DFT (PBE) predicts that monoclinic Pd3Rh3SbBi5 (Cm) has a formation energy of -0.25 eV/atom.

DFT (PBE) predicts that GeSn3S7Te (R3m) has a formation energy of -0.25 eV/atom.

DFT (PBEsol) gives orthorhombic CSiO4 (F222) a formation energy of -1.69 eV/atom.

DFT (PBEsol) predicts that Co7Cu (C2/m) has a formation energy of 0.07 eV/atom.

r2SCAN meta-GGA predicts that hexagonal NiCuIn intermetallic (P6_3/mmc) (remark: doubtful: it includes the strain energy of another functional's geometry) has a formation energy of 0.02 eV/atom.

DFT (PBEsol) gives rhombohedral TaWC2 (tantalum tungsten carbide) (R-3m) a formation energy of -0.24 eV/atom.

PET-OMat-S (machine-learned potential) predicts that Al4Se3 (R-3m) (remark: doubtful: it includes the strain energy of another functional's geometry) has a formation energy of -0.32 eV/atom.

PET-OMat-S (machine-learned potential) gives monoclinic HfZr2MoN4 (hafnium zirconium molybdenum nitride) (C2/m) a formation energy of -1.45 eV/atom.

DFT-LDA predicts that cubic CoCu intermetallic (Pm-3m) (remark: doubtful: it includes the strain energy of another functional's geometry) has a formation energy of 0.28 eV/atom.

DFT (PBEsol) predicts that tetragonal IrNiAs (iridium nickel arsenide) (P4/nmm) has a formation energy of -0.12 eV/atom.

DFT (PBEsol) predicts that VTaSi2 (Immm) has a formation energy of -0.32 eV/atom.

TPSS gives orthorhombic ordered In0.2Al0.8As0.8Sb0.2 (Imm2) (remark: doubtful: it includes the strain energy of another functional's geometry) a formation energy of -0.33 eV/atom.

SevenNet-l3i5 (machine-learned potential) gives trigonal ordered Ta0.5Nb0.5C (P-3m1) a formation energy of -0.22 eV/atom.

SevenNet-l3i5+D3(BJ) (machine-learned potential) predicts that high-temperature clinoenstatite (MgSiO3) (C2/c) has a formation energy of -2.88 eV/atom. Measurements on Mg2Si2O6 (enstatite, Pbca) find a formation enthalpy of -3089.4 kJ/mol, or -3.2019 eV/atom (298 K).

DFT (PBE) predicts that Sn2Si2CGe3 (R3m) (remark: doubtful: it includes the strain energy of another functional's geometry) has a formation energy of 0.34 eV/atom.

DFT (PBE) gives tetragonal Sr3Ti2PbO9 (strontium titanium lead oxide) (P4/mmm) a formation energy of -2.59 eV/atom.

DFT (PBEsol) gives CoAg4 (P-1) a formation energy of 0.28 eV/atom.

DFT-LDA gives monoclinic ordered RuGe0.125Si0.875 (Cm) (remark: doubtful: it includes the strain energy of another functional's geometry) a formation energy of -0.52 eV/atom.

TPSS gives trigonal In2GaP2As (P3m1) (remark: doubtful: it includes the strain energy of another functional's geometry) a formation energy of -0.23 eV/atom.

DFT (PBEsol) gives orthorhombic In2SnO5 (indium tin oxide) (Pnma) a formation energy of -1.53 eV/atom.

DFT (PBE) predicts that CuZr (Pm-3m) has a formation energy of -0.12 eV/atom.

DFT-LDA predicts that monoclinic Ta3VO10 (tantalum vanadium oxide) (Pm) has a formation energy of -2.98 eV/atom.

AM05 predicts that hexagonal CrSb (chromium antimonide) (P6_3/mmc) (wurtzite input cell) (remark: doubtful: it includes the strain energy of another functional's geometry) has a formation energy of 0.64 eV/atom.

DFT (PBE) predicts that rhombohedral Pb2TiSnO6 (lead titanium tin oxide) (R3m) has a formation energy of -1.79 eV/atom.

DFT-LDA gives trigonal SnZr2WTe8 (tin zirconium tungsten telluride) (P3m1) (remark: doubtful: it includes the strain energy of another functional's geometry) a formation energy of -0.38 eV/atom.

SevenNet-0+D3(BJ) (machine-learned potential) predicts that rhombohedral BiSbSTe2 (R3m) has a formation energy of -0.28 eV/atom.

PET-MAD-S 1.6+D3(BJ) (machine-learned potential) gives MgZnSe2 (P3m1) (P3m1 order with 25% unlike pairs) a formation energy of -1.15 eV/atom.

rev-vdW-DF2 gives hexagonal PbCdTeSe (P-6m2) a formation energy of -0.26 eV/atom.

PW91 gives orthorhombic Ge2N2O (Cmc2_1) (remark: doubtful: it includes the strain energy of another functional's geometry) a formation energy of -0.56 eV/atom.

SevenNet-l3i5 (machine-learned potential) predicts that orthorhombic ordered SrHf0.5Ti0.5O3 (Amm2) has a formation energy of -3.25 eV/atom.

r2SCAN+rVV10 predicts that monoclinic ZrHf5CN5 (Cm) (remark: doubtful: it includes the strain energy of another functional's geometry) has a formation energy of -1.95 eV/atom.

DFT (PBE) predicts that orthorhombic La2ScNbO7 (lanthanum scandium niobium oxide) (Ama2) (remark: doubtful: it includes the strain energy of another functional's geometry) has a formation energy of -3.21 eV/atom.